We ran r2SCAN+rVV10 on the reaction [C2H6N]* + Ru(EtCp)2 → EtCp* + [C2H6N]Ru(EtCp) (Ru(EtCp)2 = bis(ethylcyclopentadienyl)ruthenium) at a full inhibitor layer of (dimethylamino)trimethylsilane (bound by SiMe3(NMe2) → SiC3H9* + C2H6N*; 0.8 per nm²) on bare amorphous HfO₂ substrate (1.19 nm² cell) (remark: an unconfirmed saddle; one patch of a glass that a learned potential made) and found that its length of the reacting Ru–N bond in the transition-state structure is 2.19 Å, its length of the reacting C–Hf bond in the transition-state structure is 3.76 Å, its reacting Ru-C distance at the transition state, shortest of 5 is 2.13 Å, its longest of the 5 reacting Ru–C distances at the transition state is 2.64 Å and its length of the reacting N–Hf bond in the transition-state structure is 2.23 Å.
When the reaction Mo(cht)(CO)2* + H2 → MoH(CO)2(cht·H)* (and then MoC9H10O2 leaves to the gas) on Si(100)-(2×1), with one H on each dimer atom, carrying the product of Mo(cht)(CO)3 → Mo(cht)(CO)2* + CO (1.18 nm² cell) is calculated with ωB97M-V//r2SCAN+rVV10 (remark: not checked against measurements), the TS energy relative to separated reactants is 1.30 eV, the adsorbed-product state energy with respect to the isolated reactants is 0.36 eV, the ΔEr for non-interacting reactants going to non-interacting products is 0.99 eV and the energy cost of desorbing the volatile by-product is 0.63 eV.
When the reaction [CHO2]* + Mo(CO)6 → [CHO2]Mo(CO)5* + CO at a full inhibitor layer of HCOOH (bound by HCOOH → CHO2* + ½ H2; 5.6 per nm²), less one molecule per cell, on bare TiN(100) (1.78 nm² cell, gas at 10 Pa) is calculated with transition-state theory on r2SCAN+rVV10 (remark: not checked against measurements; from a constrained structure, not a true saddle; its electronic state is in doubt; with estimated vibrations), the Arrhenius activation energy Ea with the adsorbed state as initial state, T = 250 °C is 1.65 eV, the log10 A (s⁻¹), reaction from the adsorbed state, 250 °C is 13.1 and the log10[k(250 °C)/s⁻¹] for the adsorbed precursor state reacting is -2.8.
We ran transition-state theory on HSE06-D3(BJ)//r2SCAN+rVV10 on the reaction C4H12NOSi* + H2 → C4H13NOSi + H* at a full inhibitor layer of bis(dimethylamino)dimethylsilane (bound by SiMe2(NMe2)2 + H* → SiC4H12N* + C2H7N; 2.0 per nm²) on Mo native oxide, modeled as a-MoO₃ with 4.1 OH/nm² (1.46 nm² cell, gas at 10 Pa) (remark: r2SCAN+rVV10 missed its lab check on layers' densities and losses; one patch of a glass that a learned potential made; with estimated vibrations) and found that its log10[k(250 °C)/s⁻¹] for the adsorbed precursor state reacting is -7.3.
We ran transition-state theory on ωB97M-V//r2SCAN+rVV10 on dicarbonyl(methylcyclopentadienyl)(nitrosyl)molybdenum adsorbed on a full inhibitor layer of (dimethylamino)trimethylsilane (bound by SiMe3(NMe2) + H* → SiC3H9* + C2H7N; 2.8 per nm²), less one molecule per cell, on OH-terminated amorphous SiO₂ (4.1 OH nm⁻²) (1.45 nm² cell) (remark: not checked against measurements; one patch of a glass that a learned potential made; the slab has a lower form; with estimated vibrations) and found that its Arrhenius activation energy Ea,des for desorption of the intact molecule, T = 250 °C is 0.67 eV, its log10 of the molecular desorption rate constant in s⁻¹ at 150 °C is 9.9, its log10 of the molecular desorption rate constant in s⁻¹ at 250 °C is 11.4 and its log10 of the molecular desorption rate constant in s⁻¹ at 350 °C is 12.4.
When tricarbonyl(cycloheptatriene)molybdenum adsorbed on a full inhibitor layer of bis(dimethylamino)dimethylsilane (bound by SiMe2(NMe2)2 → SiC6H17N2* + ½ H2; 2.0 per nm²), less one molecule per cell, on bare Mo(110) slab (1.54 nm² cell) is calculated with r2SCAN+rVV10 (remark: the adsorbed molecule has taken so much charge that it has all but reacted), the min. d(Mo···Mo) between adsorbate and surface is 2.81 Å.
When the reaction Ru(tmm)(CO)3 → Ru(tmm)(CO)2* + CO* (Ru(tmm)(CO)3 = tricarbonyl(trimethylenemethane)ruthenium) at a full inhibitor layer of aniline (bound by aniline → C6H6N* + ½ H2; 4.0 per nm²), less one molecule per cell, on Ru(0001) with O adatoms occupying 25% of the hcp hollow sites in a (2×2) array (1.76 nm² cell, gas at 10 Pa) is calculated with transition-state theory on r2SCAN+rVV10 (remark: not checked against measurements; a higher saddle may lie on the way; from a constrained structure, not a true saddle; the product can fall back, so it assumes a further step that takes 1 s; the top may be a constrained point on the way into the layer; with estimated vibrations), the log10(r_net / s⁻¹) per site at 150 °C, competing reactions neglected is -1.9, the log10(r_net / s⁻¹) per site at 250 °C, competing reactions neglected is -4.6 and the log10(r_net / s⁻¹) per site at 350 °C, competing reactions neglected is -6.4.
We ran transition-state theory on r2SCAN+rVV10 on the reaction [C4H9S]* + Ta(NtBu)(NMe2)3 → NMe2* + [C4H9S]Ta(NtBu)(NMe2)2 (Ta(NtBu)(NMe2)3 = (tert-butylimido)tris(dimethylamido)tantalum) at a full inhibitor layer of butanethiol (bound by BuSH → C4H9S* + ½ H2; 6.1 per nm²) on bare Cu(111) slab (1.48 nm² cell, gas at 10 Pa) (remark: not checked against measurements; a surface atom is drawn up, over an unknown barrier; an inhibitor lifts off the surface, over an unknown barrier; from a constrained structure, not a true saddle; the final products' energy is unknown; with estimated vibrations) and found that its log10(r_net / s⁻¹) per site at 150 °C, competing reactions neglected is -41.7, its log10(r_net / s⁻¹) per site at 250 °C, competing reactions neglected is -34.8 and its log10(r_net / s⁻¹) per site at 350 °C, competing reactions neglected is -30.1.
We ran transition-state theory on r2SCAN+rVV10 on the reaction O-H* + Hf(NMe2)4 → O-Hf(NMe2)3* + HNMe2 (Hf(NMe2)4 = tetrakis(dimethylamido)hafnium) at a full inhibitor layer of bis(dimethylamino)dimethylsilane (bound by SiMe2(NMe2)2 + H* → SiC4H12N* + C2H7N; 1.9 per nm²), less one molecule per cell, on model ruthenium native oxide, disordered RuO₂ on Ru(0001), OH density 3.8 per nm² (1.57 nm² cell, gas at 10 Pa) (remark: not checked against measurements; from a constrained structure, not a true saddle; its electronic state is in doubt; one patch of a glass that a learned potential made; the products lie above the transition state; with estimated vibrations) and found that its lg of the reactive collision probability at the surface at 250 °C is 0.0.
We ran transition-state theory on ωB97M-V//r2SCAN+rVV10 on bis(ethylbenzene)molybdenum adsorbed on amorphous Si₂N₂O surface model with NH₂, OH and NH groups at respective areal densities of 1.7, 3.4 and 3.4 nm⁻² (1.18 nm² cell, gas at 10 Pa) (remark: not checked against measurements; one patch of a glass that a learned potential made; the slab has a lower form) and found that its common logarithm of the fraction of sites occupied by the intact molecule at equilibrium at 250 °C, disregarding reactions is -4.5.
When the reaction C4H12NSi* + H2 → C4H13NSi + H* at a full inhibitor layer of bis(dimethylamino)dimethylsilane (bound by SiMe2(NMe2)2 + H* → SiC4H12N* + C2H7N; 2.8 per nm²) on model of the native oxide film on cobalt, wurtzite CoO(0001) with bridging OH at a surface density of 5.7 nm⁻² (1.40 nm² cell) is calculated with optB88-vdW//r2SCAN+rVV10 (remark: r2SCAN+rVV10 missed its lab check on layers' densities and losses; a higher saddle may lie on the way; this method nearly closes the oxide's gap), the activation barrier from the adsorbed state is 2.32 eV and the TS energy relative to separated reactants is 2.23 eV.
We ran transition-state theory on r2SCAN+rVV10 on Mo(CO)6 adsorbed on a full inhibitor layer of octylphosphonic acid (bound by OctPO3H2 + NH2* → PC8H18O3* + NH3; 4.3 per nm²), less one molecule per cell, on amorphous Si₃N₄, surface groups: 4.3 NH₂/nm² + 4.3 NH/nm² (1.16 nm² cell) (remark: not checked against measurements; one patch of a glass that a learned potential made; the reference layer relaxed to a lower form; the slab has a lower form; with estimated vibrations) and found that its Arrhenius activation energy Ea,des for desorption of the intact molecule, T = 250 °C is 0.38 eV, its log10 of the pre-exponential for desorption of the adsorbed molecule without reaction, in s⁻¹, at 250 °C is 16.4, its log10 of the molecular desorption rate constant in s⁻¹ at 150 °C is 11.9 and its log10 of the molecular desorption rate constant in s⁻¹ at 250 °C is 12.8.